{"formula": "Ta5B3", "sg": "Cmcm", "xc": "DFT-r2SCAN", "calculated density [g/cm³]": 15.02, "energy relative to the most stable decomposition products [meV/atom]": 30, "energy of cohesion [eV/atom]": 7.96, "density of states at the Fermi level [per eV per atom]": 0.40}
{"formula": "TiFe2", "sg": "Fd-3m", "xc": "DFT-PBEsol", "magnetic moment per atom [μB/atom]": 0.8}
{"formula": "V2ReO7", "sg": "Pa-3", "xc": "DFT-HSE06", "calculated smallest direct band-gap energy Eg,dir [eV]": 1.02, "calculated density [g/cm³]": 4.12, "energy relative to the most stable decomposition products [meV/atom]": 26}
{"formula": "WMoS8", "sg": "P-1", "xc": "r2SCAN+D4", "V/N [A^3/atom]": 23}
{"formula": "TlPd2TiO5", "sg": "Imma", "xc": "DFT-r2SCAN", "calculated density [g/cm³]": 7.81, "energy relative to the most stable decomposition products [meV/atom]": 129, "energy of cohesion [eV/atom]": 4.71, "density of states at the Fermi level [per eV per atom]": 0.27}
{"formula": "Nb11Tc7O52", "sg": "P3", "xc": "DFT-r2SCAN", "V/N [A^3/atom]": 15}
{"formula": "BiGa3O6", "sg": "P21/c", "case": "non-spin-polarized", "xc": "r2SCAN+rVV10", "formation enthalpy [eV/atom]": -1.9}
{"formula": "Mn3Al10", "sg": "P63/mmc", "case": "j: 0.38, double counting: fixed, bands: pbesol, kelvin: 600", "xc": "PBEsol+DMFT at 600 K with J = 0.38 eV and a fixed double counting, paramagnetic", "charge gap of the paramagnetic DMFT solution [eV]": 0.0, "mass enhancement m*/m from DFT+DMFT": 1.43, "linear specific-heat coefficient γ (DMFT, per f.u.) [mJ/(mol K²)]": 45.3, "largest PM-state long-lived site magnetic moment along one axis calculated with DMFT [μ_B]": 0.47, "maximum root-mean-square z component of the instantaneous local moment in DMFT [μ_B]": 1.79}